crystal & symmetry & functional & formation enthalpy [eV/atom] \\
\hline
Al2 C4 Ta3 Ti3 & P-3m1 & PET-OMat-S (machine-learned potential) & -0.74 \\